At the derived from r²SCAN and from AFQMC on cohesion (with the RPA's size correction) level, Li2B3O4N (Pm) shows a cohesive energy density from auxiliary-field quantum Monte Carlo of 0.884 eV/Å³. At the r²SCAN+U+rVV10 level, the (001) face of CdMnGeO4 (Imma) shows a γ_surf of 1.18 J/m^2. According to r2SCAN, MnCoGa2 (P4/mmm) has a G of 77 GPa and an elastic modulus (E) of 193 GPa. According to r2SCAN, RuReO6 (R-3) has a net magnetic moment μ of 0.00 μ_B/atom. At the the RPA on the spins' coupling (on r²SCAN+U's orbitals) level, Ca2VO3 (P-3m1) shows a RPA energy gain of ferromagnetic over antiparallel alignment of -85 meV per magnetic atom. According to r²SCANh, chalcopyrite lithium gallium ditelluride (I-42d) has a formation energy of -0.78 eV/atom. According to r²SCAN+rVV10, B5AsN4 (P1) (no spin) has a cell volume per atom of 10.1 Å^3/atom. According to r²SCAN+rVV10, Ga3Te2 (P-3m1) has a density of 5.47 g/cm³, an energy above the convex hull of competing phases of 22 meV per atom, a cohesive energy of 3.13 eV/atom and a DOS at EF of 0.08 per eV per atom. At the r2SCAN level, RaGeF6 (F-43m) shows a cell volume per atom of 17.7 Å^3/atom. At the r2SCAN level, Li5Nb2O8 (P1) (remark: the magnetic order is undecided) shows a net magnetic moment μ of 0.07 μ_B/atom. At the r²SCAN+rVV10 level, TiRuS3 (C2/m) shows a cell volume per atom of 17.1 Å^3/atom. According to r2SCAN, SrZnSb3 (C2/m) has a density of 5.91 g/cm³, an energy above the convex hull of competing phases of 1 meV per atom, a cohesive energy of 2.73 eV/atom and a DOS at EF of 0.08 per eV per atom.